Computed values

Crystal & Space group & Case & Theory & Result \\
\hline
AlRhLi$_{2}$ & F-43m, #216 & - & r²SCAN & density of states within about 0.2 eV of the Fermi level 0.315 states/eV per atom; mean Fermi velocity 8.272 10⁵ m/s \\
FeB-type TiB & - & biaxial ε$_{∥}$ = +1.6%, (001) plane & LDA & density of states within about 0.2 eV of the Fermi level 0.519 states/eV per atom \\
InYN$_{2}$ & P4/mmm, #123 & - & GGA-PBEsol & energy of formation -0.84 eV per atom \\
cubic LaAlO3 & Pm-3m & +0.8% biaxial strain in the (001) plane & r²SCAN+rVV10 & mean electron mass 0.53 electron masses \\